Calculated properties

## F/Al(100) at a coverage of 3.1 atoms/nm², recoil ejection of AlF from the surface, outward momentum normal to the surface imparted to the entire AlF moiety, attached via 3 Al–F bonds with its Al lying 1.62 Å beneath the topmost atom, 1.27 nm² simulation cell, 0 K
r2SCAN molecular dynamics results
remark: this method missed its lab check on differences between elements' cohesive energies; the threshold for a recoil of one of its atoms alone could be quite different
recoil energy threshold for removal of Al as AlF₃: 8.44 eV

## HfO₂/Ge(001), Ge atom (bonded to 3 Ge at 2.51 to 2.61 Å; 0.0 Å from the defect's centre; 0.2 Å into the Ge from the interface) at a Ge dangling bond (backed by three Ge) (charge -1; 0.2 Å into the Ge from the interface) in a stack
PBEsol ΔSCF on HSE06 geometries results
remark: atoms' shifts narrowly missed their lab check; one small model of the interface
binding-energy shift of the Ge 2p photoemission line from its mean position in the defect-free Ge interior: -0.79 eV
initial-state contribution to the Ge 2p core-level shift relative to the mean line position inside the defect-free Ge: -0.82 eV
final-state component of the Ge 2p CLS (vs. defect-free Ge interior average): 0.03 eV

## Si-terminated HfSi(210) slab with HBr adsorbed (bulk axes b < c < a)
r2SCAN+rVV10//rev-vdW-DF2 results
remark: the same calculation in rev-vdW-DF2 missed its lab check on binding energies
Gibbs free energy change on adsorption (harmonic) at 200 °C and 10 Pa: 0.41 eV
Gibbs free energy change on adsorption (harmonic) at 300 °C and 10 Pa: 0.62 eV
Gibbs free energy change on adsorption (harmonic) at 400 °C and 10 Pa: 0.83 eV

## α-cristobalite SiO₂(101) slab with single (Q3) silanols at a coverage of 4.9 nm⁻², O atom (in CH3AlClO3; bonded to 2 O) of the adsorbed product of the step O-AlMeCl* + O3 → O-AlCl(CH2-OOOH)* (earlier: AlMe2Cl monomer binds at O-H and loses Me as CH4), at a coverage of 0.61/nm²
HSE06 ΔSCF on r2SCAN+rVV10 geometries results
remark: its lab check passed, but had no case like this; the product may have lower forms; less sure, as electrons probably drifted into a level that the hole pulls down
O 1s BE (vs. E_vac of the adsorbate-free surface, one-point calibration to experiment): 541.29 eV
ΔBE(O 1s) vs. the substrate peak: 3.34 eV

## Br-terminated Si(111) (one Br per surface Si atom), etch step (*Si)3SiBr + H2O(g) → (*Si)3Si(OH) + HBr(g) (H2O replacing Br), in-plane cell area of 1.15 nm²
rev-vdW-DF2//r2SCAN+rVV10 results
remark: r2SCAN+rVV10 missed its lab check on barriers; a higher saddle may lie on the way
activation energy from the adsorbed state: 1.50 eV
ΔETS vs. isolated reactants: 1.35 eV
reverse activation barrier with respect to the adsorbed final state: 1.53 eV

## amorphous HfO2 on amorphous SiO2, O atom (bonded to 1 O at 1.45 Å, 1 Si at 1.75 Å and 1 Hf at 2.33 Å; bonded to the added O; 1.7 Å into the amorphous SiO2 from the interface) at interstitial O (charge 0; 2.2 Å into the amorphous SiO2 from the interface) in a stack
PBEsol ΔSCF on HSE06 geometries results
remark: atoms' shifts narrowly missed their lab check; one small model of the interface; a final state kept from drawing electrons into an empty level
O 1s core-level shift (CLS) referenced to the same atom in the defect-free cell: 1.45 eV
O 1s initial-state shift referenced to the same atom without the defect: 1.75 eV
final-state component of the O 1s CLS vs. the same atom in the defect-free cell: -0.30 eV

## amorphous GaZnO_x (Ga/Zn = 5/1), O atom (bonded to 2 Ga and 2 Zn; 3.97 Å from the defect) at an O vacancy holding one H (charge +1; as H on metal; the missing O was bonded to 3 Ga; nearest metals Ga at 1.6 Å, Ga at 2.0 Å, Ga at 3.0 Å, Ga at 3.1 Å and Zn at 3.3 Å)
HSE06 on r2SCAN geometries results
remark: such values missed their lab check; a learned potential made the glass; includes a lasting rearrangement of the glass; the sign means little, as η is near 1
¹⁷O C_Q: 2.67 MHz

## hexagonal La2O3 (P-3m1), Zr on La's site next to interstitial O, charge +2, spin 1/2, about C1 symmetry, nucleus: O with 4 La at 2.37 to 2.40 Å, 2.76 Å from the atom with the most spin
r2SCAN on HSE06 geometries results
remark: in a test radical the isotropic part was over 25% off the all-electron value
isotropic ¹⁷O HFCC: -8.07 MHz
anisotropic ¹⁷O hyperfine coupling constant b (A∥ = a + 2b): -7.69 MHz

## an extra Pt atom in hydrogenated amorphous silicon nitride (SiN:H) with 20% H, charge +3, Fermi level at mid-gap, mean over cells' lowest sites
PBEsol on r2SCAN geometries results
remark: not checked against measurements; the glass is a bond-switching model; charge or spin leaves the guest in some cells; the guest binds to a flaw of the glass in some cells
solution energy relative to bulk Pt: 5.78 eV
solution energy relative to an isolated Pt atom: -0.64 eV

## adsorbate-free Ru (0001) facet, O atom (bonded to C and Hf, and to Ru of the surface; one of 3 alike) of intact adsorbed Hf(OtBu)4, at a coverage of 0.63/nm²
r2SCAN ΔSCF on r2SCAN+rVV10 geometries results
remark: not checked against measurements
core-level O 1s binding-energy shift (relative to O bonded to C and Hf in gaseous Hf(OtBu)4, after adding the adsorbate-free surface's work function): -0.30 eV
initial-state part of the O 1s shift (relative to O bonded to C and Hf in gaseous Hf(OtBu)4, after adding the adsorbate-free surface's work function): 1.98 eV
final-state (screening) part of the O 1s shift (relative to O bonded to C and Hf in gaseous Hf(OtBu)4, after adding the adsorbate-free surface's work function): -2.28 eV

## isolated In adatom at the A-type step (square microfacet) of Re(0001)
DFT-PBEsol results
remark: the same calculation in r2SCAN+rVV10 missed its lab check on barriers
activation energy for adatom hopping on the upper terrace: 0.061 eV
Ed for hopping along the lower side of the step edge: 0.337 eV
interlayer hopping barrier Ea, upper step edge → lower terrace: 0.186 eV
Ehrlich–Schwöbel barrier via hopping (saddle-point energy at the step minus that on the terrace): 0.197 eV
Eex for descent of the step (from the upper edge): 0.804 eV
step-edge (Ehrlich–Schwoebel) barrier for interlayer exchange, descent saddle minus terrace saddle: 0.815 eV

## bare Rh(111), ordered monolayer of the thiol C12H23F3S (R-SH → RS* + ½ H2, R = 12,12,12-trifluorododecyl), 4.6 molecules per nm², 2 per cell
rev-vdW-DF2 results
remark: this kind of calculation missed its lab check; such changes were mostly too negative
WF shift vs. uncoated substrate: 0.16 eV

## TiN(100) with O on N sites, 5.6 per nm², starting from the bare surface, recoil ejection of TiO from the surface, 11.17 eV recoil along the outward surface normal applied to TiO as a unit, bridging ligands included, 3 Ti-N, 1 Ti-O and 4 O-Ti surface bonds, Ti 0.27 Å beneath the topmost atom, 0.71 nm² supercell, T = 0 K, single MD trajectory
r2SCAN molecular dynamics results
increase in potential energy at t = 9.2 fs: 1.27 eV
increase in potential energy at t = 19.35 fs: 2.99 eV
increase in potential energy at t = 30.47 fs: 4.74 eV
increase in potential energy at t = 43.15 fs: 5.98 eV
increase in potential energy at t = 60.35 fs: 7.42 eV
increase in potential energy at t = 79.23 fs: 8.59 eV

## 180°-twisted (antiparallel) MgBr₂ bilayer whose stacking slides from AbC AcB to AbC BaC, stacking sequence read from the bottom up, capital letters denote anions
r2SCAN+rVV10 results
remark: not checked against measurements
formation energy of a shear domain wall within the FK model: 0.419 eV/nm
tensile domain wall energy γDW from the Frenkel-Kontorova model: 0.687 eV/nm
tensile domain wall width (Frenkel-Kontorova model): 5.99 nm

## amorphous In-Ga-Zn oxide (In:Ga:Zn = 2:1:3), O atom (bonded to 2 In, 1 Ga and 1 Zn at 1.87 to 2.43 Å), defect-free, quenched sample 6
r2SCAN with semicore states results
remark: such values missed their lab check; a learned potential made the glass
¹⁷O C_Q: -3.27 MHz

## Ta(CH₃)₃Cl₂(a) → Ta(CH₂)(CH₃)₂Cl₂(a) + H(a) on Si-terminated TaSi₂(10-12) predosed to a coverage of 7.9 Cl atoms/nm², A = 1.53 nm²
optB88-vdW//rev-vdW-DF2 results
remark: the same calculation in rev-vdW-DF2 missed its lab check on clean surfaces' barriers; the surface itself rearranges; the layer rearranges into a lower form than its reference; counts from the reactant's rearranged layer; the top may be too high, as its layer is in a higher form than the reactant's; may include a further rebuilding of the surface
intrinsic activation energy of the surface step, from the adsorbed reactant: 2.36 eV

## zinc-blende GaAs (F-43m), Si on As's site next to Si on As's site, charge -1, spin 1/2, about C2v symmetry
PBEsol on HSE06 geometries results
remark: probably depends on the cell's size
combined contribution of all arsenic atoms to the net spin magnetisation: 0.57 electrons
combined contribution of all gallium atoms to the net spin magnetisation: 0.24 electrons
combined contribution of all silicon atoms to the net spin magnetisation: 0.19 electrons

## amorphous 1:4:1 indium-gallium-zinc oxide, Ga atom (bonded to 4 O; 2.73 Å from the defect) at an O vacancy holding one H (charge -1; as H on metal; the missing O was bonded to 3 Ga; nearest metals Ga at 1.6 Å, Ga at 1.7 Å, Ga at 2.1 Å, Ga at 3.4 Å and Ga at 3.5 Å)
LAK on r2SCAN geometries results
remark: such values missed their lab check; a learned potential made the glass; metals trap two of the electrons, and in HSE06 such forms are almost never as stable as charge +1
quadrupole interaction constant C_Q of the ⁷¹Ga nucleus: 15.2 MHz

## monoclinic hafnium oxide, V_O-Zr_Hf complex, charge -1, spin 1/2, on the O site with 4 Hf at a mean 2.20 Å, about C1 symmetry, nucleus: Hf with 7 O at 2.05 to 2.26 Å, 3.41 Å from the atom with the most spin
DFT-HSE06 results
remark: hardly checked against measurements for such a metal; the orbital term is left out, and may be large; the isotropic part lacks core polarization
hafnium-177 hyperfine interaction tensor eigenvalue closest to zero: 7.39 MHz
¹⁷⁷Hf A-tensor eigenvalue of intermediate magnitude: 7.78 MHz
¹⁷⁷Hf HFC principal value Aii (greatest in magnitude): 8.11 MHz

## F at the Σ17 (410)[001] symmetric tilt grain boundary in fcc Cu, Cu-site substitution, solute areal density 1.26 nm⁻²
PBEsol + Landauer transport results
remark: the same calculation in r2SCAN missed its lab check on pure metals' clean boundaries; may not be converged
solute-induced increase in specific grain boundary resistance: 0.112 fΩ m²
area-specific resistance: 0.240 fΩ m²
electron reflection coefficient R (mean): 21.4 %
Landauer–Büttiker conductance per unit area: 0.8940 ×10¹⁵ S/m²

## hydrogenated amorphous silicon, with 10% H (modelled as H12Si108), reaction Si-H + H2S → Si-SH + H2 of one molecule with one Si-H bond, at one 1.49 Å bond picked as typical, with the attacked Si bonded to 1 H and 3 Si, and the leaving H to 1 Si
r2SCAN+rVV10 results
remark: a learned potential made the glass
calculated Eg(Γ) before the molecule arrives: 1.25 eV
calculated supercell band gap at Γ with the unreacted molecule nearby: 1.16 eV
calculated gamma-point energy gap of the simulation cell at the TS geometry: 1.03 eV
calculated Γ-point band gap of the product supercell: 1.24 eV

## CH₃CHO on Al-terminated NiAl(100)
rev-vdW-DF2 results
smallest bond length between C of the adsorbate and Al of the surface: 2.11 Å
smallest bond length between O of the adsorbate and Al of the surface: 1.88 Å
longest C–H bond in the adsorbed species: 1.11 Å
intramolecular C–C bond length of the adsorbed species: 1.52 Å
C–O bond length in the adsorbate: 1.51 Å

## amorphous GaZnO_x (Ga/Zn = 1/2), Ga atom (neighbours O at 1.86, 1.88, 1.88 and 1.92 Å; nearest metal Zn at 2.80 Å; 4.9 Å from the defect) at an O vacancy holding one H (charge 0; as H on metal; the missing O was bonded to 3 Ga; nearest metals Ga at 1.7 Å, Ga at 1.9 Å, Ga at 2.3 Å, Zn at 3.4 Å and Zn at 3.7 Å)
LAK on r2SCAN geometries results
remark: not checked against measurements; a learned potential made the glass; it may ionize in a larger cell; the isotropic part lacks core polarization; this form is never the stable one in HSE06
Ga-69 isotropic HFCC: 174 MHz
principal hyperfine parameter Aii(⁶⁹Ga), smallest by absolute value: 170 MHz
principal ⁶⁹Ga hyperfine coupling constant of intermediate magnitude: 171 MHz
largest-magnitude principal component of the gallium-69 hyperfine interaction: 183 MHz

## AlIr (Pm-3m), Fe diffusing by the vacancy mechanism, Al-site substitutional–vacancy pair, vacancy also on the Al site
DFT-r2SCAN results
remark: not checked against measurements; the ideal crystal is unstable in this method; activation energies built on it missed their lab check
3D migration barrier: 2.78 eV
highest saddle-point energy for solute jumps, relative to the most stable solute–vacancy pair: 2.78 eV

## elementary step Si(CH₃)₃(OC(CH₃)(CHC(CH₃)(O)))* → Si(CH₃)₃* + acac* over Co(0001), acac: acetylacetonate
RPBE//rev-vdW-DF2 results
remark: the reactant is unbound in this method, so this means little
intrinsic activation energy of the surface step, from the adsorbed reactant: 1.34 eV

## α-alumina, C_Al defect, total magnetization (μB): 1 for q = +2, 0 for q = +1
HISS results
remark: such values missed their lab check
E_rel (q = +2, from the q = +1 geometry): 1.55 eV
mean number of phonons emitted (Huang–Rhys factor) on relaxing in charge state +2 from the charge +1 geometry: 23
ħΩ (charge +2, +2/+1 configuration coordinate): 60 meV
E_rel (q = +1, from the q = +2 geometry): 1.69 eV
mean number of phonons emitted (Huang–Rhys factor) on relaxing in charge state +1 from the charge +2 geometry: 24
ħΩ (charge +1, +2/+1 configuration coordinate): 65 meV

## zirconium-doped wurtzite AlN (6.25% of the cation sites) with 2.08% compensating cation vacancies, (0001)-oriented film at -2% biaxial strain, single Al₄₄Zr₃N₄₈ special quasirandom structure, lowest unconstrained polarization-switching path found for 48 formula units
HSE06 on r2SCAN+rVV10 geometries results
calculated energy gap (at the transition state): 3.8 eV

## rutile SnO2 (P42/mnm), Os on Sn's site, charge +3, spin 1/2, about D2h symmetry, nucleus: Os with 6 O at 1.85 to 1.89 Å, part of the defect and with the most spin
PBEsol on HSE06 geometries results
site spin magnetisation (Voronoi-cell integration): 0.543 electrons

## H-saturated diamond(100)-(2×1) (one H per dimer atom) bearing 3.0 adsorbed HF per nm², reaction HF(g) → HF(surface, split or whole), cell area 1.01 nm²
HSE06//r2SCAN+rVV10 results
remark: r2SCAN+rVV10 missed its lab check on metals; a rebuilt layer, which a real surface needn't reach
ΔEr averaged over coverage from 0 to this value: 0.23 eV
interval-averaged reaction energy (coverage from 2.0/nm² to the current coverage): -0.34 eV

## Ti-for-W substitution in amorphous Ru₄₆W₂₈N₂₆, arithmetic mean over sites
DFT-r2SCAN results
remark: a learned potential made the glass
Bader charge of Ti: 1.67 e
VB(Ti): 8.8 Å³
on-site magnetic moment of Ti: 0 μ_B
nearest-neighbor distance of Ti: 1.98 Å

## amorphous InGaO_x (In/Ga = 1/2), Ga atom (bonded to 5 O at 1.89 to 2.05 Å), quenched structure 7, no defects
r2SCAN with semicore states results
remark: such values missed their lab check; a learned potential made the glass
quadrupole interaction constant C_Q of the ⁷¹Ga nucleus: 12.4 MHz

## GaP (space group F-43m) doped with Sn to 1.5×10²¹ cm⁻³ (6.25% substitution of Ga), non-SOC calculation, ordered array of neutral impurities, host at its undoped r2SCAN lattice constants
LAK on r2SCAN geometries results
remark: not checked against measurements
dopant-induced VB edge shift (host-core reference): -0.072 eV
retained spectral weight at the valence band maximum (VBM): 99 %
projection of the VBM state onto Sn: 1.5 %
CBM shift upon doping, with host-core alignment: -0.135 eV
spectral weight retained by the conduction band edge: 93 %
tin character of the conduction band edge: 11 %